{"compound": "C5H9ON", "space_group": "P21/c", "method": "r2SCAN+rVV10", "crystal density [g/cc]": 1.36, "formation energy with respect to competing phases [meV atom⁻¹]": 107, "atomisation energy per atom [eV/atom]": 4.47}
{"compound": "CaS2O7(12-1) surface", "space_group": "No. 14", "method": "r²SCAN", "ionization energy [eV]": 8.1}
{"compound": "Ca16Cr15NbO48", "space_group": "No. 2", "method": "r2SCAN+U", "E_form [eV/atom]": -2.7}
{"compound": "U2RuC2", "space_group": "No. 139", "method": "r²SCAN", "γ (most stable face and termination) [J m⁻²]": 1.66, "work function Φ for the most stable facet and termination [eV]": 2.76}
{"compound": "AlCr4Te8", "space_group": "No. 216", "method": "r²SCAN", "V/N [Å³ per atom]": 28}
{"compound": "BiCuW2O8", "space_group": "P-1", "system": "(101) surface", "method": "r²SCAN", "ionization energy [eV]": 5.4}
{"compound": "LuAM (Lu4Al2O9)", "method": "an estimate of Ce³⁺'s light (r2SCAN+U ΔSCF and a learned potential's force constants, scaled to measurement)", "estimated photon energy of 5d → 4f emission from trivalent cerium [eV]": 2.94}
{"compound": "NaMgBO3", "space_group": "C2/c", "method": "r²SCAN", "crystal density [g/cc]": 2.97, "formation energy with respect to competing phases [meV atom⁻¹]": -5, "atomisation energy per atom [eV/atom]": 5.54}
{"compound": "gamma-Y2Si2O7", "system": "chlorine interstitial", "method": "the study of a defect (r2SCAN, against HSE06's band edges)", "defect formation energy at mid-gap under the most favorable growth conditions [eV]": 2.39, "interstitial formation energy at mid-gap (elemental reference) [eV]": 1.19}
{"compound": "Gd2GeB2O8", "space_group": "No. 14", "method": "HSE", "calculated energy band gap [eV]": 5.8}
{"compound": "rock-salt LaP", "space_group": "Fm-3m", "method": "r²SCAN", "crystal density [g/cc]": 5.04, "formation energy with respect to competing phases [meV atom⁻¹]": -236, "atomisation energy per atom [eV/atom]": 5.49, "observed": "density = 5.22 g/cm³, cohesive energy = 1050 kJ/mol (heats of formation)"}
{"compound": "La2Cu2In", "space_group": "P4/mbm", "system": "pair: Cu In", "method": "a learned potential", "ML-potential energy change for the most favourable interchange of two atoms (ML-relaxed cells, not DFT-relaxed) [eV]": 1.35, "energy above the parent crystal of the most favorable other chemical ordering, from a machine-learning interatomic potential in cells optimized by it and not by DFT (smallest cells, or any if clearly below the parent) [meV atom⁻¹]": 122}
{"compound": "CuHgSI", "space_group": "No. 33", "method": "HSE", "calculated energy band gap [eV]": 1.8}
{"compound": "ErPaO4", "space_group": "P4/mmm", "method": "the study of doping limits (r2SCAN, against HSE06's band edges)", "n-type doping limit below the CBM [eV]": -0.14, "E_pin(p-type) − E_VBM [eV]": 1.46}
{"compound": "CaHfO3(110) surface", "space_group": "No. 140", "method": "r²SCAN", "surface energy γ [J m⁻²]": 1.2}
{"compound": "LiTaTeO6(02-21) surface", "space_group": "No. 146", "method": "r²SCAN", "surface energy γ [J m⁻²]": 1.4}
{"compound": "YTaGe", "space_group": "No. 129", "method": "DFT-LDA", "largest atom-resolved magnetic moment [μ_B]": 0.10, "net magnetization [T]": 0.06, "absolute spin polarisation at the Fermi level [%]": 5, "energy by which FM order is favored over the best competing order [meV per magnetic atom]": 5}
{"compound": "Fe7Co", "space_group": "No. 229", "method": "r²SCAN", "γ (most stable face and termination) [J m⁻²]": 2.54, "work function Φ for the most stable facet and termination [eV]": 4.93}
{"compound": "8H-SiC", "space_group": "P63mc", "method": "GW (G0W0@r2SCAN)", "calculated energy band gap [eV]": 3.0, "observed": "band gap = 2.86 eV (8H, indirect, exciton gap)"}
{"compound": "Zr2O(11-21) surface", "space_group": "No. 162", "method": "r²SCAN", "E_vac − EF [eV]": 3.5}
{"compound": "NiAuSb4", "space_group": "P21/c", "method": "r²SCAN", "shear modulus μ [GPa]": 45, "Young's modulus E [GPa]": 116}
{"compound": "Ta2OsB2", "space_group": "No. 128", "method": "r²SCAN", "crystal density [g/cc]": 16.07, "formation energy with respect to competing phases [meV atom⁻¹]": 11, "atomisation energy per atom [eV/atom]": 7.99, "DOS at EF [per eV per atom]": 0.38}
{"compound": "Y3WO7(011) surface", "space_group": "No. 63", "method": "r2SCAN+U", "anion-site hydrogen adsorption energy ΔE_ads [eV]": -0.18}
{"compound": "SbSeI(101) surface", "space_group": "No. 62", "method": "r2SCAN+rVV10", "ionization energy [eV]": 6.0}
{"compound": "Ag18ScIn8Al9O36", "space_group": "No. 164", "method": "r2SCANh", "calculated energy band gap [eV]": 2.1}
{"compound": "Ca16Mg7WBi16", "space_group": "No. 1", "method": "r2SCAN+rVV10", "V/N [Å³ per atom]": 31}
{"compound": "BiScO4", "space_group": "P2/c", "method": "HSE", "calculated energy band gap [eV]": 2.6}
{"compound": "ThSc2Mg", "space_group": "No. 123", "method": "r²SCAN", "shear modulus μ [GPa]": 33, "Young's modulus E [GPa]": 80}
{"compound": "LiScGeO4(010) surface", "space_group": "No. 62", "method": "r2SCAN+rVV10", "remark": "about 0.7 eV less on a face of like energy", "semilocal EA [eV]": 2.56, "ionisation energy I at the semilocal level [eV]": 7.27}
{"compound": "Y3ThO6", "space_group": "No. 11", "method": "r²SCAN", "incompressibility [GPa]": 159}
{"compound": "CuScSe2", "space_group": "No. 12", "method": "r2SCAN, with the LDA for the positron", "positron bulk lifetime τb [ps]": 229}
{"compound": "tI32-BaGe3", "method": "r2SCAN+rVV10", "E_form [eV/atom]": -0.4}